the reaction CHCHO* → CHCO* + H* on Rh(100); r2SCAN+rVV10//rev-vdW-DF2 (remark: not checked against measurements); reaction energy with each species adsorbed separately: -0.09 eV
reaction Al(N(CH3)3)* → Al* + N(CH3)3* on Al/Cu-terminated θ-CuAl2(101); optB88-vdW//rev-vdW-DF2 (remark: this method puts whole depositions too far uphill); reaction energy with each species adsorbed separately: 0.10 eV
conversion of surface-bound cyclo[C(O)CCH2CHCCCH2CH2] to cyclo[C(O)CCHCHCCCH2CH2] by O adatoms, with OH* as co-product, on Ir(100); rev-vdW-DF2 (remark: not checked against measurements); reaction energy with each species adsorbed separately: -0.14 eV
formation of CH3* and OH* from CH3OH* on molybdenum (321) precovered with N(CH3)2 at an areal density of 3.6 × 10¹⁴ cm⁻², 1.11 nm² of surface per periodic cell; RPBE//rev-vdW-DF2 (remark: not checked against measurements); reaction energy with each species adsorbed separately: -1.90 eV
reaction Al(CH3CH(CH2)CH3)2* + ZrF4* → Al(CH3CH(CH2)CH3)2F* + ZrF3* on Al-terminated D023-ZrAl3(110); rev-vdW-DF2 (remark: this method puts whole depositions too far uphill); reaction energy with each species adsorbed separately: 0.58 eV
cleavage of iodine from surface-bound SiHI3, with SiHI2 and I both staying adsorbed, on Mo5Si3(110) terminated by silicon; rev-vdW-DF2 (remark: not checked against measurements); reaction energy with each species adsorbed separately: -2.34 eV
surface reaction COH_ads → OH_ads + C_ads at the Hf/N-terminated (100) surface of HfN; optB88-vdW//rev-vdW-DF2 (remark: not checked against measurements); reaction energy with each species adsorbed separately: -1.87 eV
reaction Si2H6* + Cl* → SiH3SiH2* + HCl* on Ru(0001) precovered with 5.9 Cl per nm², 1.02 nm² of surface per periodic cell; rev-vdW-DF2 (remark: not checked against measurements; an adsorbate has partly split; it may split as it lands); reaction energy with each species adsorbed separately: 0.42 eV